Relaxed structures from a DFT study of Ta on Hf's site next to interstitial H in HfZrO4 (Pc); polar orthorhombic phase, Hf and Zr in alternate (001) planes

They can include metastable forms, forms that only their symmetry keeps from distorting, and reference structures, such as a clean host or a free molecule. Many lattices were held, and may come from another functional. Learned potentials proposed many of the starting structures, and made any amorphous part.

A supercell with the defect (1 H, 15 Hf, 64 O, 1 Ta and 16 Zr atoms, charge -1, net moment 1 μB), relaxed in r2SCAN:
97
Lattice="10.5309 0 -0.0159 -0.0154 5.0511 10.1562 5.2654 -10.1022 -0.008" pbc="T T T"
Hf 8.095 -6.208 0.01
Hf 13.359 -6.23 -0.007
Hf 5.487 -3.877 0.031
Hf 2.821 -1.187 -0.003
O 11.973 -5.239 1.246
O 1.427 -0.179 1.241
O 6.697 -0.19 1.21
O 9.31 0.219 1.242
O 6.74 -5.21 1.282
O 4.075 -4.856 1.27
O 9.365 -4.853 1.296
O 4.06 0.193 1.252
O 8.571 -2.159 1.627
O 11.267 -2.857 1.72
O 5.943 -7.933 1.821
O 11.235 -7.949 1.799
O 8.59 -7.229 1.813
O 13.852 -7.21 1.821
O 3.319 -2.171 1.813
O 5.988 -2.885 1.866
Zr 10.348 -1.188 2.436
Zr 10.368 -6.264 2.549
Zr 5.125 -6.215 2.549
Zr 12.988 -3.868 2.52
Zr 5.116 -1.173 2.52
Zr 2.465 1.174 2.525
Zr 7.735 1.154 2.546
Zr 7.851 -3.76 2.634
O 6.433 -0.141 3.728
O 6.469 -5.191 3.836
O 11.713 -5.21 3.804
O 9.075 -4.992 3.837
O 3.826 -4.865 3.818
O 1.197 -0.225 3.802
O 9.148 0.084 3.844
O 3.822 0.175 3.809
O 9.576 -2.535 3.856
O 7.146 -7.929 4.344
O 12.443 -7.912 4.347
O 9.797 -7.295 4.372
O 15.068 -7.255 4.356
O 12.355 -2.833 4.373
O 4.507 -2.199 4.362
O 7.166 -2.795 4.492
Hf 8.038 -6.265 5.085
Hf 13.32 -6.228 5.06
Hf 5.418 -3.863 5.09
Hf 10.648 -3.854 5.071
Hf 2.792 -1.165 5.067
Hf 5.455 1.12 5.051
Hf 10.689 1.143 5.059
Ta 8.335 -1.315 5.209
H 10.098 -1.508 5.61
O 6.661 -5.255 6.34
O 11.91 -5.26 6.3
O 14.554 -4.852 6.304
O 9.274 -4.833 6.345
O 6.699 -0.269 6.285
O 11.954 -0.167 6.323
O 4.051 0.186 6.33
O 9.242 0.33 6.394
O 3.296 -2.152 6.893
O 5.935 2.133 6.877
O 0.689 2.17 6.877
O 3.316 2.893 6.912
O 8.546 2.931 6.908
O 11.183 -2.954 6.954
O 5.898 -2.936 6.954
O 8.48 -2.069 7.112
Zr 10.368 -6.242 7.594
Zr 15.623 -6.241 7.576
Zr 7.702 -3.895 7.644
Zr 12.988 -3.867 7.582
Zr 5.116 -1.175 7.603
Zr 10.359 -1.17 7.59
Zr 2.479 1.174 7.626
Zr 7.702 1.167 7.59
O 11.745 -5.23 8.849
O 6.489 -5.24 8.886
O 9.118 -4.872 8.89
O 14.399 -4.832 8.857
O 6.491 -0.187 8.894
O 11.764 -0.192 8.873
O 3.868 0.194 8.899
O 9.123 0.211 8.919
O 12.459 -2.869 9.44
O 1.912 2.188 9.421
O 7.147 2.209 9.404
O 9.819 2.874 9.398
O 7.179 -2.871 9.492
O 4.553 -2.168 9.457
O 9.827 -2.169 9.477
O 4.552 2.863 9.463
Hf 5.432 -3.86 10.142
Hf 10.705 -3.87 10.134
Hf 10.696 1.167 10.127
Hf 8.053 3.897 10.069

A supercell with the defect (1 H, 15 Hf, 64 O, 1 Ta and 16 Zr atoms, charge -1, net moment 1 μB), relaxed in HSE06:
97
Lattice="10.5309 0 -0.0159 -0.0154 5.0511 10.1562 5.2654 -10.1022 -0.008" pbc="T T T"
Hf 5.446 -8.907 -0.003
Hf 10.723 -8.916 -0.014
Hf 8.096 -6.215 0.02
Hf 13.361 -6.237 0.002
Hf 5.491 -3.869 0.042
Hf 2.819 -1.192 0.006
O 11.991 -5.225 1.25
O 6.711 -0.177 1.215
O 6.758 -5.192 1.288
O 4.093 -4.869 1.275
O 9.382 -4.868 1.299
O 1.438 -0.171 1.251
O 4.07 0.184 1.257
O 9.326 0.205 1.253
O 8.59 -2.175 1.626
O 11.275 -2.845 1.713
O 5.957 -7.913 1.808
O 11.249 -7.928 1.78
O 8.603 -7.245 1.802
O 13.866 -7.226 1.806
O 3.33 -2.188 1.797
O 6 -2.863 1.855
Zr 12.987 -3.866 2.526
Zr 5.106 -1.17 2.53
Zr 10.35 -1.194 2.453
Zr 2.46 1.178 2.534
Zr 10.366 -6.267 2.554
Zr 5.123 -6.216 2.56
Zr 7.848 -3.757 2.642
Zr 7.73 1.158 2.552
O 6.398 -0.103 3.714
O 6.453 -5.172 3.838
O 11.699 -5.199 3.803
O 9.059 -5.002 3.832
O 3.811 -4.877 3.818
O 1.181 -0.211 3.805
O 9.132 0.08 3.843
O 3.798 0.162 3.812
O 9.58 -2.54 3.871
O 7.135 -7.915 4.329
O 12.434 -7.896 4.331
O 15.061 -7.264 4.341
O 4.501 -2.207 4.347
O 9.788 -7.303 4.355
O 12.352 -2.825 4.353
O 7.165 -2.777 4.473
Hf 8.036 -6.268 5.093
Hf 13.323 -6.235 5.071
Hf 5.42 -3.852 5.102
Hf 10.658 -3.861 5.076
Hf 2.788 -1.172 5.077
Hf 5.451 1.132 5.063
Hf 10.684 1.147 5.069
Ta 8.34 -1.316 5.217
H 10.107 -1.489 5.609
O 11.923 -5.252 6.306
O 6.673 -5.245 6.348
O 14.568 -4.861 6.312
O 9.288 -4.844 6.347
O 6.704 -0.254 6.292
O 11.96 -0.159 6.329
O 4.058 0.177 6.336
O 9.245 0.323 6.407
O 5.913 -2.92 6.944
O 11.202 -2.94 6.935
O 3.309 -2.169 6.879
O 0.701 2.185 6.863
O 5.95 2.151 6.869
O 3.328 2.876 6.899
O 8.56 2.916 6.896
O 8.497 -2.092 7.102
Zr 10.362 -6.245 7.604
Zr 15.62 -6.244 7.585
Zr 12.985 -3.867 7.591
Zr 5.112 -1.175 7.61
Zr 10.355 -1.175 7.594
Zr 2.473 1.175 7.636
Zr 7.702 1.165 7.597
Zr 7.698 -3.893 7.655
O 6.473 -5.229 8.89
O 11.732 -5.222 8.852
O 9.103 -4.887 8.89
O 14.384 -4.848 8.862
O 6.477 -0.178 8.896
O 11.747 -0.18 8.873
O 3.851 0.18 8.899
O 9.11 0.196 8.922
O 12.453 -2.86 9.423
O 4.546 -2.18 9.44
O 1.905 2.199 9.406
O 7.143 2.217 9.394
O 4.545 2.852 9.448
O 9.812 2.86 9.383
O 7.172 -2.866 9.482
O 9.821 -2.182 9.462
Hf 10.694 1.169 10.134
Hf 8.053 3.889 10.083

A supercell with the defect (1 H, 15 Hf, 64 O, 1 Ta and 16 Zr atoms, charge -1, net moment 1 μB), relaxed in PBEsol:
97
Lattice="10.5309 0 -0.0159 -0.0154 5.0511 10.1562 5.2654 -10.1022 -0.008" pbc="T T T"
Hf 8.094 -6.207 0.01
Hf 13.359 -6.229 -0.008
Hf 5.486 -3.876 0.033
Hf 2.82 -1.187 -0.001
O 1.425 -0.178 1.249
O 6.692 -0.188 1.216
O 9.304 0.223 1.249
O 6.739 -5.207 1.291
O 11.97 -5.236 1.254
O 4.073 -4.856 1.278
O 9.363 -4.851 1.303
O 4.057 0.195 1.259
O 8.572 -2.159 1.626
O 11.268 -2.852 1.722
O 5.949 -7.926 1.816
O 11.238 -7.942 1.794
O 8.594 -7.233 1.809
O 13.856 -7.211 1.817
O 3.323 -2.174 1.812
O 5.992 -2.879 1.865
Zr 10.34 -1.181 2.437
Zr 10.366 -6.259 2.549
Zr 5.122 -6.212 2.548
Zr 12.981 -3.868 2.521
Zr 5.113 -1.17 2.518
Zr 2.463 1.174 2.525
Zr 7.727 1.158 2.539
Zr 7.85 -3.76 2.633
O 6.436 -0.145 3.732
O 6.469 -5.191 3.841
O 11.713 -5.213 3.809
O 9.078 -4.985 3.843
O 3.826 -4.864 3.822
O 1.195 -0.227 3.806
O 3.823 0.176 3.812
O 9.57 -2.528 3.854
O 9.14 0.09 3.853
O 7.147 -7.932 4.339
O 12.441 -7.914 4.339
O 15.069 -7.254 4.349
O 9.795 -7.293 4.363
O 12.355 -2.835 4.368
O 4.511 -2.197 4.357
O 7.175 -2.798 4.495
Hf 5.455 1.12 5.048
Hf 8.039 -6.266 5.085
Hf 13.321 -6.229 5.058
Hf 5.418 -3.864 5.092
Hf 10.646 -3.851 5.078
Hf 2.794 -1.168 5.066
Hf 10.689 1.141 5.06
Ta 8.344 -1.32 5.201
H 10.125 -1.501 5.594
O 6.661 -5.257 6.35
O 11.911 -5.259 6.309
O 14.555 -4.856 6.312
O 6.707 -0.273 6.287
O 11.955 -0.169 6.332
O 4.053 0.184 6.338
O 9.275 -4.842 6.356
O 9.239 0.32 6.399
O 3.301 -2.158 6.889
O 5.939 2.135 6.871
O 0.691 2.169 6.877
O 3.32 2.885 6.909
O 8.552 2.922 6.903
O 5.903 -2.934 6.951
O 11.186 -2.949 6.951
O 8.494 -2.084 7.083
Zr 10.364 -6.243 7.595
Zr 15.62 -6.242 7.577
Zr 7.697 -3.898 7.644
Zr 12.984 -3.869 7.581
Zr 5.113 -1.176 7.602
Zr 10.358 -1.165 7.589
Zr 2.476 1.172 7.626
Zr 7.695 1.164 7.589
O 6.486 -5.242 8.891
O 11.741 -5.229 8.853
O 9.114 -4.873 8.894
O 14.396 -4.832 8.859
O 6.487 -0.186 8.897
O 11.761 -0.192 8.878
O 3.865 0.195 8.903
O 9.12 0.213 8.921
O 12.457 -2.87 9.434
O 4.55 -2.166 9.449
O 1.911 2.186 9.417
O 7.145 2.208 9.397
O 9.817 2.877 9.395
O 7.176 -2.87 9.481
O 9.821 -2.169 9.463
O 4.551 2.864 9.458
Hf 5.433 -3.86 10.141
Hf 10.702 -3.869 10.13
Hf 10.696 1.169 10.128
Hf 8.051 3.898 10.067

A supercell with the defect (1 H, 15 Hf, 64 O, 1 Ta and 16 Zr atoms, charge -1, net moment 1 μB), relaxed in RPBE:
97
Lattice="10.5309 0 -0.0159 -0.0154 5.0511 10.1562 5.2654 -10.1022 -0.008" pbc="T T T"
Hf 8.094 -6.205 0.003
Hf 13.357 -6.228 -0.014
Hf 5.483 -3.879 0.023
O 11.953 -5.254 1.248
O 1.413 -0.189 1.235
O 6.678 -0.204 1.208
O 4.045 0.205 1.248
O 9.291 0.236 1.235
O 6.723 -5.222 1.282
O 4.055 -4.842 1.269
O 9.348 -4.839 1.296
O 8.556 -2.15 1.628
O 11.261 -2.862 1.732
O 11.222 -7.965 1.823
O 5.933 -7.944 1.839
O 8.579 -7.22 1.833
O 13.84 -7.199 1.844
O 3.311 -2.159 1.835
O 5.977 -2.898 1.888
Zr 10.339 -1.179 2.419
Zr 10.368 -6.259 2.544
Zr 5.122 -6.21 2.538
Zr 12.981 -3.871 2.512
Zr 5.119 -1.169 2.509
Zr 7.73 1.15 2.533
Zr 2.463 1.168 2.512
Zr 7.849 -3.763 2.626
O 6.473 -0.187 3.737
O 6.481 -5.21 3.827
O 11.723 -5.221 3.8
O 9.087 -4.979 3.834
O 3.837 -4.848 3.81
O 9.57 -2.52 3.842
O 1.207 -0.246 3.792
O 9.157 0.098 3.836
O 3.844 0.192 3.797
O 9.818 -7.276 4.39
O 15.087 -7.232 4.372
O 12.367 -2.85 4.391
O 4.525 -2.179 4.378
O 1.903 2.147 4.365
O 7.197 2.165 4.365
O 7.179 -2.822 4.513
Hf 13.315 -6.224 5.047
Hf 5.463 1.111 5.038
Hf 10.691 1.142 5.048
Hf 8.04 -6.268 5.075
Hf 5.416 -3.869 5.08
Hf 10.637 -3.837 5.075
Hf 2.795 -1.163 5.056
Ta 8.336 -1.316 5.196
H 10.11 -1.522 5.605
O 6.645 -5.268 6.336
O 11.892 -5.268 6.298
O 9.256 -4.826 6.345
O 14.536 -4.843 6.3
O 6.69 -0.285 6.283
O 11.943 -0.179 6.322
O 4.04 0.198 6.327
O 9.231 0.333 6.381
O 3.282 -2.14 6.914
O 5.922 2.121 6.89
O 0.678 2.155 6.898
O 3.302 2.902 6.933
O 8.532 2.939 6.925
O 11.166 -2.962 6.983
O 5.884 -2.949 6.975
O 8.471 -2.06 7.114
Zr 10.362 -6.241 7.581
Zr 15.617 -6.24 7.564
Zr 7.698 -3.899 7.629
Zr 12.983 -3.87 7.571
Zr 5.112 -1.173 7.594
Zr 10.356 -1.161 7.583
Zr 2.477 1.169 7.617
Zr 7.695 1.164 7.582
O 11.751 -5.243 8.839
O 14.41 -4.815 8.844
O 6.5 -5.257 8.875
O 9.127 -4.856 8.88
O 6.499 -0.203 8.887
O 11.775 -0.209 8.867
O 3.88 0.21 8.892
O 9.131 0.227 8.907
O 1.931 2.165 9.436
O 7.161 2.189 9.411
O 9.837 2.895 9.409
O 7.198 -2.89 9.502
O 12.477 -2.891 9.459
O 4.57 -2.144 9.474
O 9.842 -2.146 9.49
O 4.57 2.883 9.477
Hf 5.434 -3.861 10.129
Hf 10.701 -3.871 10.122
Hf 10.697 1.168 10.12
Hf 2.806 3.865 10.144
Hf 8.052 3.899 10.053
